Simulation summary

Task: estimate the r2SCAN result for Ba3Sr2Al5Sn in P-6m2.
Answer: electrons per atom (filled shells, Ba 5p) 5.9, band centre from the Fermi level (filled shells, Ba 5p) -13.61 eV, electrons per atom (filled shells, Al 3p) 2.6, band centre from the Fermi level (filled shells, Al 3p) -2.12 eV, electrons per atom (filled shells, Sn 5s) 1.7 and band centre from the Fermi level (filled shells, Sn 5s) -6.31 eV

Q: What does r2SCAN give for Sr2RhIr3Ga4 in P-4m2?
A: The electrons per atom (filled shells, Rh 4d) is 8.5, the band centre from the Fermi level (filled shells, Rh 4d) is -2.12 eV, the electrons per atom (filled shells, Ir 5d) is 8.3, the band centre from the Fermi level (filled shells, Ir 5d) is -2.36 eV, the electrons per atom (filled shells, Ga 4s) is 1.3 and the band centre from the Fermi level (filled shells, Ga 4s) is -6.81 eV.

Q: What does r2SCAN give for Bi2MoO6 in Pbca, #61?
A: The electrons per atom (filled shells, Bi 6s) is 1.8, the band centre from the valence band top (filled shells, Bi 6s) is -7.94 eV, the electrons per atom (filled shells, Bi 6p) is 1.3, the band centre from the valence band top (filled shells, Bi 6p) is -3.32 eV, the electrons per atom (filled shells, Mo 4d) is 3.3 and the band centre from the valence band top (filled shells, Mo 4d) is -4.36 eV.

Q: What does r2SCAN give for Ag2Au8Ga in C2/m, #12?
A: The electrons per atom (filled shells, Ag 4d) is 9.9, the band centre from the Fermi level (filled shells, Ag 4d) is -4.54 eV, the electrons per atom (filled shells, Au 5d) is 9.7, the band centre from the Fermi level (filled shells, Au 5d) is -4.42 eV, the electrons per atom (filled shells, Ga 4s) is 1.5 and the band centre from the Fermi level (filled shells, Ga 4s) is -6.30 eV.